Computed values

We ran HSE06 on monoclinic SnBaGe in P2/c and found that its DOS near E<sub>F</sub> (about ±0.4 eV) is 0.105 states/eV per atom.
When Mg2CoIrSn2 in P-4m2 is calculated with HSE06, the DOS near E<sub>F</sub> (about ±0.4 eV) is 0.303 states/eV per atom, the shear modulus (VRH average) is 36.22 GPa, the aggregate Young's modulus Y (VRH) is 95.50 GPa, the E<sub>mix</sub> (ref. MgCoSn and MgIrSn, both P4/nmm) is 81.07 meV atom⁻¹ and the Voigt-Reuss-Hill Poisson ratio ν<sub>VRH</sub> is 0.318.
When a neutral antimony monovacancy (site 1 of 3) in tetragonal AgPd<sub>3</sub>Ba<sub>2</sub>Sb<sub>4</sub> in P-4m2 (supercell of 30 atoms) is calculated with optB88-vdW, the DOS near E<sub>F</sub> (about ±0.4 eV) is 0.466 states/eV per atom.
When nickel replacing platinum (6-fold site) in tetragonal Pt<sub>3</sub>Se<sub>4</sub> in I4<sub>1</sub>/amd (1/12 substitution) is calculated with HISS, the DOS near E<sub>F</sub> (about ±0.4 eV) is 0.192 states/eV per atom.
We ran TASK on a neutral Mg-on-Sc antisite in Mg7Sc in I4/mmm (72-atom cell) and found that its DOS near E<sub>F</sub> (about ±0.4 eV) is 0.441 states/eV per atom.
When Mg6ZnGa in Amm2 is calculated with HSE06, the DOS near E<sub>F</sub> (about ±0.4 eV) is 0.337 states/eV per atom.
When tetragonal Al<sub>4</sub>InPt<sub>3</sub>Ca<sub>2</sub> in P-4m2 is calculated with rev-vdW-DF2, the DOS near E<sub>F</sub> (about ±0.4 eV) is 0.461 states/eV per atom.
We ran r2SCAN on a neutral tin monovacancy in monoclinic Hf<sub>5</sub>C<sub>3</sub>Sn<sub>2</sub> in C2/m (supercell of 30 atoms) and found that its DOS near E<sub>F</sub> (about ±0.4 eV) is 0.343 states/eV per atom.
We ran r²SCAN+rVV10+SOC on Hf substituting for Lu in LuAuAl in P31m (1 in 9) and found that its DOS near E<sub>F</sub> (about ±0.4 eV) is 0.420 states/eV per atom.
We ran r²SCAN+D3(BJ)-ATM+SOC on rhombohedral GaIr<sub>3</sub>La<sub>2</sub> in R-3m and found that its DOS near E<sub>F</sub> (about ±0.4 eV) is 0.546 states/eV per atom.
When a neutral Y vacancy in Y4Sn3 in I-43d (28-atom cell) is calculated with BEEF-vdW, the DOS near E<sub>F</sub> (about ±0.4 eV) is 0.596 states/eV per atom.
We ran HISS on silicon replacing indium in B2 InRh (doped with 6.25% silicon) and found that its DOS near E<sub>F</sub> (about ±0.4 eV) is 0.414 states/eV per atom.
When Y3Cu2Ga9 in C2/m is calculated with r2SCAN, the DOS near E<sub>F</sub> (about ±0.4 eV) is 0.318 states/eV per atom.
When monoclinic Ga<sub>4</sub>NiSc in P2<sub>1</sub>/m is calculated with r2SCAN, the DOS near E<sub>F</sub> (about ±0.4 eV) is 0.275 states/eV per atom.
We ran vdW-DF-cx on the neutral aluminum self-interstitial in tetragonal Al<sub>6</sub>IrLa in P4/mmm (supercell of 32 atoms) and found that its DOS near E<sub>F</sub> (about ±0.4 eV) is 0.327 states/eV per atom.
We ran r²SCAN+rVV10 on Fe substituting for Co in Nb2Cr3Co in R-3m (1 in 4) (remark: doubtful: the cells may be in different spin or electronic states, so their differences needn't come from the stated change) and found that its DOS near E<sub>F</sub> (about ±0.4 eV) is 0.839 states/eV per atom and its net spin magnetisation per cell is 13.44 μB.